Computed values

Formula & Space group & Case & Theory & Near-Fermi-level density of states (DOS, window half-width ≈ 0.4 eV) [states/eV per atom] \\
\hline
Ru3NbTaTi & P4mm, #99 & - & r²SCAN & 0.681 \\
Cu2Pd6Ge & P-62m, #189 & neutral copper antisite on the palladium site (Cu_Pd) (13-fold site), 27-site supercell & HISS & 0.271 \\